Calculated properties

r2SCAN predicts that polar o-phase HfO2 with Zr replacing 50% of the cations plane by plane, in adjacent cation planes normal to its a axis (stress-free, Hf16Zr16O64 cell, uniform polarization reversal with the polar and spacer layers swapping roles) (remark: not checked against measurements; another path to the same state is lower) has an energy barrier for polarization reversal of 70.8 meV per formula unit.
r2SCAN+rVV10 predicts that wurtzite GaN with Mg on 2.08% of the cation sites and O on 2.08% of the anion sites (stress-free, one quasi-random Ga47MgN47O cell, uniform polarization reversal through the layered hexagonal structure) (remark: not checked against measurements) has an energy barrier for polarization reversal of 467.9 meV per formula unit and a total energy change on polarization reversal with the dopant configuration frozen of 0.0 meV per formula unit.
r2SCAN predicts that w-GaN:Sc with Sc at 8.33% of cation sites ((0001) film at 0% biaxial strain, one quasi-random Ga44Sc4N48 cell, uniform polarization reversal through the layered hexagonal structure) (remark: not checked against measurements) has an energy barrier for polarization reversal of 507.8 meV per formula unit and a total energy change on polarization reversal with the dopant configuration frozen of 0.0 meV per formula unit.
r2SCAN+rVV10 predicts that polar orthorhombic Hf0.5Zr0.5O2 (space group 29) with cation-site La at 6.25% and compensating O vacancies on 1.56% of the O sublattice ((001) film at -2% biaxial strain, one quasi-random Hf15Zr15La2O63 cell, uniform polarization reversal with the polar and spacer layers swapping roles) (remark: not checked against measurements) has an energy barrier for polarization reversal of 63.0 meV per formula unit, a total energy change on polarization reversal with the dopant configuration frozen of 42.2 meV per formula unit and a spontaneous polarisation along c, taken as half the switched charge of 55.1 μC cm⁻².
r2SCAN predicts that polar orthorhombic (Pca21) ZrO2 with La on 6.25% of the cation sites and compensating vacancies on 1.56% of the O sites, with the dopants filling adjacent cation planes in turn, normal to the polar phase's c axis (stress-free, Zr30La2O63 cell, uniform polarization reversal through the tetragonal structure) (remark: not checked against measurements) has an energy barrier for polarization reversal of 41.5 meV per formula unit, a total energy change on polarization reversal with the dopant configuration frozen of 35.7 meV per formula unit and a spontaneous polarisation along c, taken as half the switched charge of 48.3 μC cm⁻².
r2SCAN gives polar orthorhombic ZrO2 (space group 29) with cation-site Gd at 6.25% and compensating O vacancies on 1.56% of the O sublattice ((111) film at +1% biaxial strain, one quasi-random Zr30Gd2O63 cell, uniform polarization reversal through the tetragonal structure) (remark: not checked against measurements; the tetragonal structure is distorted) an energy barrier for polarization reversal of 23.9 meV per formula unit, a total energy change on polarization reversal with the dopant configuration frozen of 11.6 meV per formula unit and a spontaneous polarisation along c, taken as half the switched charge of 43.6 μC cm⁻².
r2SCAN gives polar orthorhombic Hf0.5Zr0.5O2 whose cation sites are 3.12% Al and 3.12% Ga, with 1.56% of the O sites vacant to compensate (stress-free, one quasi-random Hf15Zr15AlGaO63 cell, uniform polarization reversal with the polar and spacer layers swapping roles) (remark: not checked against measurements) an energy barrier for polarization reversal of 42.4 meV per formula unit, a total energy change on polarization reversal with the dopant configuration frozen of 23.2 meV per formula unit and a spontaneous polarisation along c, taken as half the switched charge of 42.4 μC cm⁻².
r2SCAN gives polar orthorhombic Hf0.5Zr0.5O2 (space group 29) with cation-site Y at 6.25% and compensating O vacancies on 1.56% of the O sublattice ((001) film at -2% biaxial strain, one quasi-random Hf15Zr15Y2O63 cell, lowest unconstrained path found for polarization reversal in 32 formula units) (remark: not checked against measurements; the path passes a structure below both polar states) an energy barrier for polarization reversal of 28.8 meV per formula unit.
r2SCAN+rVV10 gives polar orthorhombic Hf0.5Zr0.5O2 (space group 29) with cation-site Ca at 3.12% and compensating O vacancies on 1.56% of the O sublattice ((001) film at 0% biaxial strain, one quasi-random Zr16Hf15CaO63 cell, uniform polarization reversal with oxygen crossing the cation planes, through Pbcm) (remark: not checked against measurements) an energy barrier for polarization reversal of 152.3 meV per formula unit, a total energy change on polarization reversal with the dopant configuration frozen of 0.8 meV per formula unit and a spontaneous polarisation along c, taken as half the switched charge of 66.0 μC cm⁻².
HSE06 on r2SCAN+rVV10 geometries gives polar orthorhombic ZrO2 (space group 29) with cation-site Mg at 3.12% and compensating O vacancies on 1.56% of the O sublattice ((001) film at -3% biaxial strain, one quasi-random Zr31MgO63 cell, lowest unconstrained path found for polarization reversal in 32 formula units) (remark: not checked against measurements; the path passes a structure below both polar states) an energy barrier for polarization reversal of 26.8 meV per formula unit.
PBEsol predicts that polar orthorhombic HfO2 (space group 29) with cation-site Ca at 3.12% and compensating O vacancies on 1.56% of the O sublattice ((111) film at +1% biaxial strain, one quasi-random Hf31CaO63 cell, uniform polarization reversal with the polar and spacer layers swapping roles) (remark: not checked against measurements; another path to the same state is lower) has an energy barrier for polarization reversal of 78.1 meV per formula unit.
r2SCAN+rVV10 predicts that polar orthorhombic (Pca21) ZrO2 with C on 6.25% of the cation sites (stress-free, one quasi-random Zr30C2O64 cell, uniform polarization reversal with oxygen crossing the cation planes, through Pbcm) (remark: not checked against measurements) has an energy barrier for polarization reversal of 194.6 meV per formula unit, a total energy change on polarization reversal with the dopant configuration frozen of 0.1 meV per formula unit and a spontaneous polarisation along c, taken as half the switched charge of 71.2 μC cm⁻².